Calculated properties

- SiH₂Cl adsorbed on Si-terminated MnP-type RhSi(011) (axes b < a < c) precovered with 20.2 Rh per nm², 1.58 nm² cell: rev-vdW-DF2 (remark: a bond is so stretched that an adsorbate may be little more than its pieces; an adsorbed state may be short-lived) shortest interfacial Si–Rh bond, adsorbate Si to surface Rh 2.30 angstrom, shortest interfacial H–Rh bond, adsorbate H to surface Rh 1.62 angstrom, d_Si–H of the adsorbed species 1.80 angstrom, d_Si–Cl of the adsorbed species 2.07 angstrom
- SiH₃(ad) on a Rh(211) slab preloaded with 1.7 acac ligands per nm², 1.78 nm² cell, acac: acetylacetonate: rev-vdW-DF2 (remark: an adsorbed state may be short-lived) shortest interfacial Si–Rh bond, adsorbate Si to surface Rh 2.35 angstrom, shortest interfacial H–Rh bond, adsorbate H to surface Rh 1.65 angstrom, maximum Si-H bond length within the adsorbate 1.89 angstrom